Computed values

V_Ga near the interface of HfO2 with the (110) face of GaAs (depth 5.0 Å in GaAs from interface 2, the lower (110) GaAs face in contact with HfO2, bonded to 4 As) was studied in HSE06 (remark: one site in one model; shallow levels aren't counted; the defect moves or rebonds away from this site), where its equilibrium charge state with EF = E_VBM of GaAs equals 1 e and its stable charge state for the Fermi level at the GaAs conduction band minimum equals -3 e.
interstitial oxygen near the interface of an Al2O3 layer on Ga-terminated GaAs(001) (0.5 Å into the GaAs from interface 2, the lower cation-terminated (001) face of GaAs against Al2O3, bonded to 1 As + 1 Ga at charge 0, bonded to 1 Al + 2 Ga at charge -2) was studied in TASK (remark: one site in one model; shallow levels aren't counted; its depth differs with its charge), where its equilibrium charge state with EF = E_VBM of GaAs equals 0.00 e and its stable charge state for the Fermi level at the GaAs conduction band minimum equals -2 e.